{"compound": "Na2Nb2Se3S", "space_group": "P3m1, No. 156", "system": "neutral sodium-site vacancy (next to 3 S and 3 Se), 32-atom cell, from the pure elements", "method": "r2SCAN+rVV10", "ΔEf [eV]": 1.51}
{"compound": "Sc8AlInSe2S4", "space_group": "C2/m, No. 12", "method": "HSE", "calculated energy band gap [eV]": 0.00}
{"compound": "WReSe2S2", "system": "two-dimensional structure", "method": "optB88-vdW", "remark": "doubtful: the cell and its end members may not have kept one structure", "enthalpy of mixing from the two-dimensional end members WReS4 and WReSe4 of the same structure type [meV atom⁻¹]": -3.205}
{"compound": "pyrite-type RhO2", "method": "SevenNet-l3i5 (machine-learned potential)", "mean atomic volume [Å³/atom]": 9.8}
{"compound": "Mg3Se2S", "space_group": "Pm, No. 6", "method": "HSE", "theoretical density [g/cm^3]": 2.912, "mean NN distance [Å]": 2.503, "cell length a [Å]": 7.186, "unit-cell parameter b [Å]": 4.146, "cell parameter along the c axis [Å]": 10.35, "interaxial angle β in the conventional cell [°]": 103.4}
{"compound": "SbVO4", "space_group": "I41/a", "method": "DFT-LDA", "harmonic average of the effective mass of holes over crystal directions [m0]": 0.843}
{"compound": "Ba2La6Te3S5", "space_group": "Imm2, No. 44", "method": "GGA-PBEsol", "electronic DOS in a window of about ±0.4 eV centered on the Fermi energy [states/eV per atom]": 0.520, "energy of mixing ΔE_mix (reference states: BaLa3Te4 and BaLa3S4, both in space group Cmmm) [meV atom⁻¹]": 110.8}
{"compound": "SnGe4Si", "space_group": "I-4m2, No. 119", "system": "(100) slab, 8.2 Å film, hydrogen-capped", "method": "HSE", "electron affinity χ [eV]": 3.17}